- rhombohedral CBrN [R3m]: r2SCAN+D3(BJ) volume 21.7 Å³/atom